First-principles data

rhombohedral Zr<sub>3</sub>C<sub>2</sub> [R-3c] by SevenNet-l3i5 (machine-learned potential) => C44 77.98 GPa, Hill-averaged Poisson ratio 0.325, longitudinal acoustic velocity (polycrystalline average) 6.703 km s⁻¹, v<sub>t</sub> (polycrystal) 3.412 km s⁻¹, Debye temperature Θ<sub>D</sub> from the average sound velocity 454.3 K